| formula | symmetry | theory | result | experiment |
|---|---|---|---|---|
| LiGaBr<sub>3</sub> | No. 11 | DFT (r2SCAN) | r2SCAN gap without the coupling 3.61 eV | - |
| C<sub>24</sub>H<sub>12</sub>Cl<sub>4</sub>O<sub>8</sub>S<sub>8</sub> | No. 12 | r²SCAN+rVV10 | energy above hull 311 meV/atom; cohesive energy 4.93 eV/atom; density 1.95 g/cm³ | - |
| ScMg<sub>2</sub>Zn<sub>3</sub> | No. 123 | DFT (r2SCAN) | interband ε2 (3 eV) 16; interband ε2 (5 eV) 2.6 | - |
| Y2Mg | Cmcm | DFT (r2SCAN) | states at the Fermi level 1.00 per eV per atom | - |
| Zr<sub>4</sub>Zn<sub>3</sub> | No. 139 | DFT (r2SCAN) | absorption of a small sphere in water (400 to 700 nm) 14 μm²/μm³; absorption of a small sphere in water (700 to 1350 nm) 4.8 μm²/μm³ | - |
| Ca<sub>2</sub>PtGa<sub>7</sub> | No. 115 | DFT (r2SCAN) | states at Fermi level with spin-orbit coupling 0.29 per eV per atom | - |
| BaAu<sub>3</sub>In | No. 63 | hybrid DFT (HSE06) | calculated band gap 0.00 eV | - |
| YFe | No. 166 | r²SCAN+rVV10 | field gradient Vzz (Y) 2.03 ×10²¹ V/m²; field gradient's asymmetry (Y) 0.00; field gradient Vzz (Fe) 5.58 ×10²¹ V/m²; field gradient's asymmetry (Fe) 0.00 | - |
| α-CdO4S | - | DFT (r2SCAN) | electron mass (along a) 0.41 m_e; electron mass (along b) 0.47 m_e; electron mass (along c) 0.47 m_e | - |
| skutterudite Sn<sub>3</sub>Ir<sub>2</sub>Te<sub>3</sub> | No. 148 | r²SCAN+rVV10 | formation energy -0.45 eV per atom | - |
| Tl<sub>2</sub>Ag<sub>2</sub>ThS<sub>4</sub> | No. 12 | r²SCAN+rVV10 | hole mass (along b) 0.79 m_e; hole mass (at 16° from a) 3.4 m_e; hole mass (at 16° from the normal to the ab plane) 6.6 m_e | - |
| CsScGeCl<sub>6</sub> | No. 149 | r²SCAN+rVV10 | quadrupole coupling size (Sc) 0.842 MHz; highest NQR line (Sc) 0.180 MHz; field gradient Vzz (Ge) 0.22 ×10²¹ V/m²; field gradient's asymmetry (Ge) 0.00; quadrupole coupling size (Ge) 1.02 MHz; highest NQR line (Ge) 0.170 MHz | - |
| Ti<sub>2</sub>NbAl | No. 63 | DFT (r2SCAN) | formation energy -0.30 eV per atom | - |
| PbNi(SeO<sub>3</sub>)<sub>2</sub> | No. 36 | r²SCAN+U | energy above hull 6 meV/atom; density 5.94 g/cm³; formation energy with spin-orbit coupling -1.113 eV/atom | PbNi(SeO3)2 (α, orthorhombic): density = 6.337 g/cm³ (single crystal, calculated from X-ray cell) |
| Ca<sub>2</sub>Rh<sub>3</sub>Bi | No. 166 | DFT (r2SCAN) | states at the Fermi level 0.51 per eV per atom | - |
| NaAuI<sub>6</sub> | No. 2 | hybrid DFT (HSE06) | calculated band gap 1.58 eV | - |
| C<sub>15</sub>H<sub>10</sub>CsNO<sub>4</sub> | No. 4 | r²SCAN+rVV10 | mean Bader basin volume (Cs) 36.3 Å³; mean Bader basin volume (C) 8.9 Å³; mean Bader basin volume (O) 17.6 Å³; mean Bader basin volume (N) 10.7 Å³; mean Bader basin volume (H) 5.9 Å³ | - |
| Rb<sub>2</sub>MnSc<sub>2</sub>Se<sub>6</sub> | No. 12 | r²SCAN+rVV10 | calculated least direct gap 0.57 eV | - |
| RaLaZnRuO6 | Cm | r²SCAN shifted to the HSE06 gap | calculated onset above band gap 0.10 eV; onset of direct absorption at 10 per μm 2.94 eV; direct absorption at 589 nm 0.00 per μm; efficiency of an ideal solar cell 0.5 μm thick by direct absorption 8.9 % | - |
| InSiAs | No. 44 | r²SCAN+rVV10 | electron mass (along a) 0.15 m_e; electron mass (along c) 0.58 m_e; electron mass (along b) 0.59 m_e | - |
| La<sub>2</sub>Pt<sub>4</sub>GaAl | No. 164 | DFT (r2SCAN) | electrons per atom (filled shells, Ga 4s) 1.2; band centre from the Fermi level (filled shells, Ga 4s) -7.28 eV; electrons per atom (filled shells, Ga 4p) 2.1; band centre from the Fermi level (filled shells, Ga 4p) -3.67 eV; electrons per atom (filled shells, Al 3p) 2.1; band centre from the Fermi level (filled shells, Al 3p) -3.61 eV | - |
| Na<sub>2</sub>Mn<sub>2</sub>Se<sub>3</sub> | No. 15 | DFT (r2SCAN) | mean electron effective mass 1.70 electron masses | - |
| ZnMnCr<sub>4</sub>S<sub>8</sub> | No. 216 | DFT (r2SCAN) | bulk over shear modulus 2.17; longitudinal sound speed 6.18 km/s; transverse sound speed 3.30 km/s; mean sound speed 3.69 km/s; Debye temperature 418 K; minimum lattice thermal conductivity 1.0 W/(m K) | - |
| DyZnPO | No. 166 | DFT (r2SCAN) | electron density of states mass 1.6 m_e; effective density of conduction states at 300 K 5.2e+19 per cm³; distance to the next conduction band 0.46 eV; hole mass 0.48 m_e; hole density of states mass 1.3 m_e; effective density of valence states at 300 K 3.7e+19 per cm³ | - |
| YMg2MnH8 | P-3m1 | r²SCAN shifted to the HSE06 gap | refractive index at long wavelengths 2.35; electronic permittivity 5.54; refractive index at 589 nm 2.51; birefringence at long wavelengths 0.168; birefringence at 589 nm 0.210; onset of direct absorption at 1 per μm 2.83 eV | - |
| RbY3F10 | P63mc | r²SCAN shifted to the HSE06 gap | refractive index at long wavelengths 1.52; electronic permittivity 2.31; refractive index at 589 nm 1.53; birefringence at long wavelengths 0.001; birefringence at 589 nm 0.001; Abbe number 100 | - |
| ZnC<sub>4</sub>N<sub>4</sub>H<sub>2</sub>S<sub>6</sub> | No. 60 | r²SCAN+rVV10 | formation energy 0.06 eV per atom | - |
| CdCo<sub>2</sub>Br<sub>6</sub> | No. 12 | hybrid DFT (HSE06) | calculated least direct gap 3.75 eV | - |
| Na<sub>5</sub>PS<sub>4</sub>Cl<sub>2</sub> | No. 38 | DFT (r2SCAN) | electron density of states mass 2.1 m_e; effective density of conduction states at 300 K 7.4e+19 per cm³; distance to the next conduction band 1.23 eV; hole mass 1.8 m_e; hole density of states mass 2.8 m_e; effective density of valence states at 300 K 1.2e+20 per cm³ | - |
| Ba3AuAs | C2/m | r²SCAN+rVV10 | volume 37.1 Å³ per atom | - |
| SrCoAl<sub>2</sub> | No. 63 | DFT (r2SCAN) | net magnetic moment 0.00 μB per atom | - |
| Rb<sub>2</sub>NaCrF<sub>6</sub> | No. 225 | r²SCAN+U | other spins edge below the valence band top 2.19 eV; other spins edge above the conduction band bottom 0.93 eV | - |